TaAl3 contact to In2AsP(001); r²SCAN with HSE06 band edges (remark: this method failed its lab check); n-type SBH: -0.12 eV; p-type SBH: 0.87 eV
W contact to In2AsP(001); r²SCAN with HSE06 band edges (remark: this method failed a lab check: a barrier's change between two contacts on one III–V crystal; this method failed a lab check: a barrier's change between two nitrides or other such compounds on Si or Ge); n-type SBH: -0.05 eV; p-type SBH: 0.80 eV
Dy contact to c-BN(110); r²SCAN with HSE06 band edges (remark: this method failed its lab check; 4f levels left out); n-type SBH: 3.18 eV; p-type SBH: 2.60 eV
YPt3 contact to GaN(000-1); DFT (r2SCAN); interface energy E_int: 1.18 J/m^2